Q: What does r²SCAN+rVV10 give for Ba$_2$AuZrS$_5$ [Cmc2$_1$]?
A: The shear modulus is 22.5 GPa, the Young's modulus is 58.6 GPa, the Poisson ratio is 0.30, the density is 5.33 g/cm³, the hydrostatic bulk modulus is 46.5 GPa and the universal anisotropy index is 1.5.

Q: What does r²SCAN give for BaLa$_2$Cu$_6$ [P6/mmm]?
A: The shear modulus is 16.3 GPa, the Young's modulus is 44.8 GPa, the Poisson ratio is 0.38, the density is 6.76 g/cm³, the hydrostatic bulk modulus is 58.9 GPa and the universal anisotropy index is 0.17.